Calculated properties

With LDA, we obtain for the (010) surface of MoPAs [Cmc21] (11.5 Å film) a workfunction of 4.97 eV.
With HSE06, we obtain for a (010) slab of monoclinic YSc<sub>2</sub>Hf<sub>3</sub>N<sub>6</sub> [C2/m, #12] (d<sub>slab</sub> = 9.6 Å) a workfunction of 2.62 eV.
With PBEsol, we obtain for a (10-11) slab of hexagonal VCo<sub>6</sub>Ge<sub>6</sub> [P6/mmm, #191] (d<sub>slab</sub> = 11.2 Å) a workfunction of 4.94 eV.
Calculations on a (101) slab of tetragonal Ti<sub>3</sub>Sb [I4/mcm, #140] (d<sub>slab</sub> = 11.6 Å) with MS-PBEl yield a workfunction of 3.53 eV.
Calculations on a (10-10) slab of hexagonal Ba<sub>2</sub>CuZn [P6<sub>3</sub>/mmc, #194] (d<sub>slab</sub> = 11.6 Å) with HISS (remark: doubtful: the k-mesh, or the interpolation on it, may be too coarse) yield a workfunction of 2.56 eV.
With TM, we obtain for the (001) surface of Pt2Cu [Cmcm] (9.7 Å film) a workfunction of 5.39 eV.
Calculations on the (001) surface of LaRhGe [C2/m] (15.6 Å film) with HSE06 yield a workfunction of 2.56 eV.
Calculations on a film, in (0001) orientation, of TaRh<sub>3</sub> (t ≈ 11 Å, outermost Rh atoms replaced with Ni) with r²SCAN yield a workfunction of 4.88 eV.